First-principles data

## HfSeTe in Cm
HSE06+D3(BJ) results
remark: doubtful
calculated band gap: 0.2 eV

## Cu2 Zn1 Zr1 (1 1 0) in Fm-3m, film thickness 10.8 Å
MS1 results
density of states within about 0.2 eV of the Fermi level: 0.439 states/eV per atom

## S5 Te1 Zr3 in P31m
rVV10 results
volume: 25 Å³/atom

## Ti4TaAl2C3 in R3m, Cl substituting for C (site 3 of 3), 1 in 12
DFT-HSE06 results
density of states within about 0.4 eV of the Fermi level: 0.279 states/eV per atom

## CsRbTlSb in Imm2
TM results
remark: doubtful: the gap is so narrow that the bands may be crossed or inverted
calculated band gap: 0.1 eV

## Mn1 Ni1 Sn1 (11-20) in P63/mmc, film thickness 8.6 Å
DFT-HSE06 results
work function: 4.4 eV

## lithium ozonide (0 1 0) in Imm2, film thickness 7.5 Å
DFT-PBEsol results
work function: 6.3 eV

## CsMoO3 in P21/m
DFT-HSE06 results
calculated band gap: 3.0 eV

## Cr1 In2 O6 Sc1 in R3
DFT-r2SCAN results
remark: doubtful
hole mass (harmonic mean over directions): 3.420 m_e

## Ba6Ni2SiO7 in P1, middle pair
DFT-HSE06 results
calculated widest gap near the Fermi level: 1.111 eV
calculated gap between filled and empty levels: 1.111 eV
net spin moment of the cell: 6 μB
largest spin moment on one atom: 1.552 μB

## Ag1 Al4 Co1 Ni2 in P4/mmm, neutral Ni_{Ag}, simulation box of 32 atoms
DFT-r2SCAN results
mean outward shift of the defect site's first shell of neighbours: -0.052 Å
largest shift of a host atom: 0.088 Å

## Al2 Co1 Pt1 in P21
DFT-HSE06 results
calculated band gap: 0.0 eV

## Al3 Co2 Pt1 Zr3 (10-10) in P-62m, film thickness 18.0 Å
DFT-HSE06 results
density of states within about 0.2 eV of the Fermi level: 0.499 states/eV per atom

## Cu2 Ga1 Mg3 Y3 in P31m
DFT-PBEsol results
density of states within about 0.4 eV of the Fermi level: 0.728 states/eV per atom

## Hf3 Se8 Ti1, neutral V_{Se} (site 2 of 4) in a sheet, simulation box of 36 atoms
DFT-PBEsol results
work function: 5.0 eV

## Al3 Ru2 in I4/mmm, As_{Ru}, As doping level: 10%
DFT-PBEsol results
density of states within about 0.4 eV of the Fermi level: 0.322 states/eV per atom